DFT results

- BaPdZn₂ [No. 63]: DFT-r2SCAN barium 5d density of states at the Fermi energy per eV per barium atom 0.71, palladium 4d density of states at the Fermi energy per eV per palladium atom 0.13, zinc 3d density of states at the Fermi energy per eV per zinc atom 0.006
- AgIn₅ [No. 65]: DFT-r2SCAN average net Bader charge per Ag atom -0.25 e, average net Bader charge per In atom 0.05 e
- La10S19 [P42/n]: DFT-r2SCAN electron mass m* in the basal (ab) plane 0.40 m₀, electron effective mass along c 0.72 m₀
- MgSb2 [Immm]: r²SCAN+rVV10 minimum magnesium–antimony bond distance d_min 2.98 Å, shortest Sb–Sb distance 2.98 Å
- Sr₂PtZn₃Ge₄ [No. 115]: DFT-r2SCAN N(EF) with SOC 0.30 per eV per atom
- Ba₂Rh₂Cu [No. 71]: DFT-r2SCAN reflectance at 450 nm 46 %, reflectance at 550 nm 48 %, reflectance at 633 nm 50 %, reflectance at 650 nm 50 %
- CeU3O8 [Cmmm]: r²SCAN+U cell volume per atom 13.7 A^3/atom
- YTaON₂ [No. 62]: DFT-r2SCAN CBM effective mass 0.39 m₀
- Ni₄AgZn₅ [No. 123]: DFT-r2SCAN cell volume per atom 12.4 A^3/atom
- PdSi64 [P-43m]: DFT-r2SCAN shear modulus G 63.5 GPa, Young modulus 156 GPa, Poisson ratio (ν) 0.23, crystal density 2.43 g cm⁻³, bulk modulus 97.1 GPa, universal elastic anisotropy index 0.16
- Na₄CP₂O₇·2H₂O [No. 81]: r²SCAN+rVV10 shifted to the HSE06 gap long-wavelength limit of the optical refractive index n∞ 1.55, optical permittivity ε_opt 2.41, refractive index n (λ = 589 nm) 1.57, long-wavelength birefringence 0.044, birefringence Δn at 589 nm 0.046, Abbe value 49
- KLiTmF₅ [No. 14]: DFT-r2SCAN (remark: 4f levels left out) band-gap shift per unit pressure 118 meV/GPa, computed band gap volume deformation potential -7.00 eV, computed direct band gap deformation potential ∂Eg,dir/∂ln V -6.47 eV, bulk modulus 59.4 GPa
- YAgSeS [Cmm2]: DFT-r2SCAN bulk modulus 65 GPa
- Sc₃Ru₃BP₂ [No. 189]: DFT-r2SCAN average net Bader charge per Sc atom 1.61 e, average net Bader charge per Ru atom -0.53 e, average net Bader charge per B atom -0.49 e, average net Bader charge per P atom -1.38 e
- MnCoAl₂ [No. 123]: DFT-r2SCAN Mn magnetic moment 2.90 μ_B, Co magnetic moment -0.93 μ_B, Al magnetic moment -0.03 μ_B
- Nb₅Ru₆Pd [No. 71]: DFT-r2SCAN Drude plasma energy ħΩ_p 2.47 eV, r.m.s. Fermi speed 2.17 ×10⁵ m/s, product of electrical resistivity ρ and carrier mean free path λ 20.2 ×10⁻¹⁶ Ω m², ωp,min 2.30 eV, maximum Drude plasma frequency 2.76 eV, product of resistivity and electron mean free path along the most favourable axis 17.2 ×10⁻¹⁶ Ω m²